Task: estimate the DFT (LDA) result for a 2D sheet of InGeTe<sub>3</sub> in P-31m, No. 162 (1 layer).
Answer: EA 4.6 eV

Q: What does DFT (LDA) give for the (010) surface of MgCdZn2Se4 in Cm (6.2 Å film)?
A: The EA is 4.0 eV.

Task: estimate the rev-vdW-DF2 result for a 2D sheet of ordered SnS<sub>0.5</sub>Se<sub>1.5</sub> in Pmn2<sub>1</sub>, No. 31 (1 layer) (remark: doubtful).
Answer: EA 5.5 eV

Q: What does SCAN+rVV10 give for the BaTiS<sub>4</sub>(001) surface in C2/c, No. 15 (13.9 Å film)?
A: The EA is 3.8 eV.

Q: What does DFT (LDA) give for a sheet of PbCN2 in Pnma (1 layer)?
A: The EA is 2.4 eV.

Q: What does HISS give for the Ge<sub>2</sub>Si<sub>5</sub>(100) surface in C2/m, No. 12 (15.7 Å film, hydrogen-capped)?
A: The EA is 3.5 eV.

Q: What does HISS give for the half-Heusler NaCdAs(110) surface (9.2 Å film)?
A: The EA is 3.0 eV.

Task: estimate the HSEsol result for the BaSrCrO<sub>4</sub>(110) surface in P2<sub>1</sub>/m, No. 11 (8.0 Å film).
Answer: EA 1.2 eV

Q: What does r2SCAN+D3(BJ) give for a sheet of Bi5SbSe3Te6 in Cm (2 layers) (remark: doubtful)?
A: The EA is 4.8 eV.

Q: What does DFT (r2SCAN) give for the (010) surface of MoBiO4 in Pnc2 (5.4 Å film)?
A: The EA is 4.3 eV.

Task: estimate the hybrid DFT (HSE06) result for the (010) surface of HgZn4S3Te2 in Cm (4.1 Å film).
Answer: EA 3.1 eV

Q: What does hybrid DFT (HSE06) give for the SrPbSe<sub>2</sub>(110) surface in P4/mmm, No. 123 (12.3 Å film)?
A: The EA is 2.7 eV.